DFT results

Compound	Space group	Case	Theory	e²qQ/h of ²⁷Al [MHz]	Spin density integrated over the atom's Voronoi cell [electrons]
α-Al₂O₃	R3̄c	substitutional beryllium on the aluminum site, charge +2, spin 3/2, about C3 symmetry, nucleus: Al with 6 O at 1.83 to 2.00 Å, 1.9 Å from the atom with the most spin, mean of 3 alike	r2SCAN on HSE06 geometries	-2.25	-0.007
w-AlN	-	substitutional iridium on the aluminum site, charge +1, spin 1/2, about C1 symmetry, nucleus: Al with 4 N at 1.87 to 1.92 Å, 3.17 Å from the atom with the most spin	DD-PBE0 on HSE06 geometries	3.68	0.008